Computed values

Q: What does r²SCAN give for Co2Pd3Zn4 (space group P4/nmm)?
A: The compression modulus is 154 GPa.

Q: What does r²SCAN+U give for Cd$_3$Co$_3$Fe$_2$O$_{12}$ (space group Ia-3d)?
A: The volume per atom is 11.5 A^3/atom.

Q: What does r²SCAN give for LaTa$_2$NbN$_6$ (space group C2/m)?
A: The formation energy is -1.24 eV/atom.

Task: estimate the GGA-PBEsol result for the (102) surface of chalcopyrite ZnSnN2 (space group I-42d).
Answer: surface energy 1.68 J/m^2

Task: estimate the r²SCAN+rVV10 result for AgZn$_2$BSe$_4$ (space group I-42m).
Answer: theoretical density 5.68 g/cm3 and cohesive energy (E$_{coh}$) 3.43 eV/atom

Q: What does r²SCAN+rVV10 give for cesium hydride (space group Pm-3m)?
A: The shear modulus is 12 GPa and the modulus of elasticity is 29 GPa.

Q: What does r²SCAN give for Sc2Au4ZnAl (space group P-3m1)?
A: The compression modulus is 127 GPa.

Task: estimate the the learned potential PET-MAD, at its own relaxed structure and not DFT's result for lanthanum(III) telluride (space group Pnma).
Answer: V$_0$ (MLIP-relaxed structure) 35.06 A^3/atom, formation energy from a machine learning potential at its own optimized geometries -1.904 eV/atom and ΔE$_{MLIP}$ vs. competing phases (all phases MLIP-relaxed) -35 meV/atom
In the lab, La2Te3 (I-43d) shows a formation enthalpy of -724 kJ/mol, or -1.5 eV/atom (298 K).